When hexagonal Ca3AuAl3Ge2 [P-62m] is calculated with PBEsol, the lowest zone-center optical phonon frequency (negative if imaginary) is 89.16 cm^-1. When orthorhombic Ti2CuAl [Pmmm] is calculated with BEEF-vdW, the heat of formation is -0.2 eV/atom. When trigonal ordered In0.5Ga0.5P0.5As0.5 [P3m1] (on the lattice of InAlPAs) is calculated with r²SCAN, the theoretical band gap is 0.7 eV. When monoclinic N2Te3O2 [C2/c] is calculated with HSE06+D3(BJ), the V/N is 17 Å3/atom. We ran PBEsol+D3 on tetragonal Sr2CdO2ClBr [I4mm] and found that its theoretical Eg^dir is 2.967 eV. We ran PBEsol on Ba2BiTaO6 [R-3] (-1% biaxial strain in the (10-10) plane) and found that its static dielectric constant κ is 71. We ran HSE06 on tetragonal SrY3Zn2 [P4/mmm] (on the lattice of SrCa3Zn2) and found that its D(E) averaged from about 0.2 eV below to about 0.2 eV above EF is 0.995 states/eV per atom. When γ-Ge3N4 [Fd-3m] is calculated with r2SCAN+D3(BJ)-ATM, the static dielectric constant κ is 15. In experiments on Ge3N4 (amorphous), the static permittivity is 8 (CVD film). We ran LDA+SOC on PtTiCu2 [Cmmm] and found that its D(E) averaged from about 0.2 eV below to about 0.2 eV above EF is 0.623 states/eV per atom. When orthorhombic PbSi5C6 [Pmm2] is calculated with EV93 (remark: doubtful), the hole effective mass (harmonic mean over directions) is 0.744 m0. When trigonal ordered In0.25Ga0.75P0.75Sb0.25 [P3m1] (+1.6% biaxial strain in the (11-20) plane, other dimensions held) is calculated with PET-OMat-S (machine-learned potential), the strain energy per atom is 5.486 meV/atom and the average of the two in-plane principal stresses (tension taken as positive) is 2.167 GPa. We ran r2SCAN+SOC on orthorhombic Zn3SSe2 [Imm2] and found that its V/N is 22 Å3/atom. We ran HSE06 on monoclinic PtTe5 [P2/m] and found that its V/N is 30 Å3/atom. When rhombohedral CsCP [R3m] is calculated with HSE06, the heat of formation is 0.5 eV/atom. When tetragonal ordered Cd0.8Hg0.2Se [I-4m2] is calculated with r²SCAN, the CBM effective mass is 0.07 m0. We ran HSE06 on AgGeSb [P213] (remark: doubtful: this method may have relaxed the cell to another structure than the given one) and found that its lowest zone-center optical phonon frequency (negative if imaginary) is -34.19 cm^-1.